First-principles data

SF5 → SF4 + F (gas phase) by B2GP-PLYP-D3(BJ)//ωB97X-D3(BJ) (remark: not checked against measurements) -> energy required to break the bond at T = 0 K 1.61 eV
gas-phase dissociation LaHEt2 → LaEt2 + H by B2GP-PLYP-D3(BJ)//ωB97X-D3(BJ) (remark: not checked against measurements) -> energy required to break the bond at T = 0 K 2.90 eV
NHBr → NBr + H (gas phase) by r2SCAN-D4//ωB97X-D3(BJ) (remark: not checked against measurements) -> energy required to break the bond at T = 0 K 3.30 eV
gas-phase dissociation SnH3(NMe2) → SnH3 + NMe2 by r2SCAN-D4//ωB97X-D3(BJ) (remark: not checked against measurements) -> energy required to break the bond at T = 0 K 2.26 eV
loss of AsH3 from SnCl2(AsH3) to give SnCl2 in the gas phase by ωB97M-V//ωB97X-D3(BJ) (remark: not checked against measurements) -> energy required to break the bond at T = 0 K 0.31 eV
AlF3(CO) → AlF2(CO) + F (gas phase) by B2GP-PLYP-D3(BJ)//ωB97X-D3(BJ) (remark: not checked against measurements) -> energy required to break the bond at T = 0 K 6.87 eV
gas-phase dissociation Ga(SiMe3)Cl2 → GaCl2 + SiMe3 by ωB97M-V//ωB97X-D3(BJ) (remark: not checked against measurements) -> energy required to break the bond at T = 0 K 3.19 eV
SbF2Cl → SbFCl + F (gas phase) by PBE0-D3(BJ)//ωB97X-D3(BJ) (remark: not checked against measurements) -> energy required to break the bond at T = 0 K 4.65 eV
gas-phase dissociation La(iPrCp)3 → La(iPrCp)2 + iPrCp by ωB97M-V//ωB97X-D3(BJ) (remark: not checked against measurements) -> energy required to break the bond at T = 0 K 4.49 eV
gas-phase dissociation EtCOMe → CH3CHC(O)CH3 + H, parent molecule: 2-butanone by B2GP-PLYP-D3(BJ)//ωB97X-D3(BJ) (remark: not checked against measurements) -> energy required to break the bond at T = 0 K 3.78 eV
loss of OH from AlH(OH)2 to give AlH(OH) in the gas phase by ωB97M-V//ωB97X-D3(BJ) (remark: not checked against measurements) -> energy required to break the bond at T = 0 K 5.58 eV
gas-phase dissociation InMe3(NCMe) → InMe2(NCMe) + CH3, NCMe: acetonitrile by ωB97M-V//ωB97X-D3(BJ) (remark: not checked against measurements) -> energy required to break the bond at T = 0 K 2.84 eV
the gas-phase dissociation MoCl5(NH2) → MoCl4(NH2) + Cl by ωB97M-V//ωB97X-D3(BJ) (remark: not checked against measurements) -> energy required to break the bond at T = 0 K 0.87 eV
the gas-phase dissociation Sn(OH) → Sn + OH by PBE0-D3(BJ)//ωB97X-D3(BJ) (remark: not checked against measurements; an atom's spin-orbit lowering may be too small) -> energy required to break the bond at T = 0 K 3.63 eV
splitting of MoCl(g) into atomic molybdenum and atomic chlorine by r2SCAN-D4//ωB97X-D3(BJ) (remark: not checked against measurements) -> energy required to break the bond at T = 0 K 3.77 eV
loss of NH3 from SiF3(NH3) to give SiF3 in the gas phase by PBE0-D3(BJ)//ωB97X-D3(BJ) (remark: not checked against measurements) -> energy required to break the bond at T = 0 K 0.50 eV
gas-phase dissociation Pt(acac)2 → Pt(acac) + acac, acac: acetylacetonato by B2GP-PLYP-D3(BJ)//ωB97X-D3(BJ) (remark: not checked against measurements) -> energy required to break the bond at T = 0 K 5.03 eV
gas-phase dissociation Ni(dmamp)2 → Ni(dmamp) + dmamp, dmamp: 1-dimethylamino-2-methyl-2-propoxo by r2SCAN-D4//ωB97X-D3(BJ) (remark: not checked against measurements; the double hybrid and the other functionals disagree) -> energy required to break the bond at T = 0 K 4.52 eV
the gas-phase dissociation GaH → Ga + H by B2GP-PLYP-D3(BJ)//ωB97X-D3(BJ) (remark: not checked against measurements) -> energy required to break the bond at T = 0 K 2.71 eV
the gas-phase dissociation OsCp2 → OsCp + Cp by B2GP-PLYP-D3(BJ)//ωB97X-D3(BJ) (remark: not checked against measurements; a structure keeps a stray imaginary mode) -> energy required to break the bond at T = 0 K 6.93 eV
the gas-phase dissociation CoCp(NH3) → CoCp + NH3 by B2GP-PLYP-D3(BJ)//ωB97X-D3(BJ) (remark: not checked against measurements) -> energy required to break the bond at T = 0 K 1.39 eV
Se + SiH3 dissociation channel of the isolated Se(SiH3) molecule by CCSD(T)//ωB97X-D3(BJ) (remark: not checked against measurements) -> energy required to break the bond at T = 0 K 3.08 eV
AlCl(NH2)2 → Al(NH2)2 + Cl (gas phase) by B2GP-PLYP-D3(BJ)//ωB97X-D3(BJ) (remark: not checked against measurements) -> energy required to break the bond at T = 0 K 5.19 eV
loss of CF3 from Ti(CF3)Cl3 to give TiCl3 in the gas phase by ωB97M-V//ωB97X-D3(BJ) (remark: not checked against measurements) -> energy required to break the bond at T = 0 K 1.89 eV
TaO2Cl → TaO2 + Cl (gas phase) by r2SCAN-D4//ωB97X-D3(BJ) (remark: not checked against measurements) -> energy required to break the bond at T = 0 K 4.58 eV
gas-phase dissociation Rh(C4H6) → Rh + 1,3-C4H6, ligand: butadiene by ωB97M-V//ωB97X-D3(BJ) (remark: not checked against measurements; a ground state's spin is unsure; an atom's spin-orbit lowering may be too small) -> energy required to break the bond at T = 0 K 2.10 eV
POI → PO + I (gas phase) by PBE0-D3(BJ)//ωB97X-D3(BJ) (remark: not checked against measurements) -> energy required to break the bond at T = 0 K 2.44 eV
SnCl4 → SnCl3 + Cl (gas phase) by PBE0-D3(BJ)//ωB97X-D3(BJ) (remark: not checked against measurements) -> energy required to break the bond at T = 0 K 3.48 eV
gas-phase dissociation BMe3(NMe3) → BMe3 + NMe3 by B2GP-PLYP-D3(BJ)//ωB97X-D3(BJ) (remark: not checked against measurements) -> energy required to break the bond at T = 0 K 0.63 eV
the gas-phase dissociation Ni(dmap)2 → Ni(dmap) + dmap, dmap: 1-dimethylamino-2-propoxo by ωB97M-V//ωB97X-D3(BJ) (remark: not checked against measurements; the double hybrid and the other functionals disagree) -> energy required to break the bond at T = 0 K 4.51 eV
gas-phase dissociation InMe2(SiCl3) → InMe2 + SiCl3 by B2GP-PLYP-D3(BJ)//ωB97X-D3(BJ) (remark: not checked against measurements) -> energy required to break the bond at T = 0 K 2.84 eV
loss of NH2 from SnCl3(NH2) to give SnCl3 in the gas phase by B2GP-PLYP-D3(BJ)//ωB97X-D3(BJ) (remark: not checked against measurements) -> energy required to break the bond at T = 0 K 2.98 eV